Computed values

Crystal  Symmetry  Method  Maximum local spin moment [μ_B]
Mo2Br7Cl  Cm  rVV10  0.726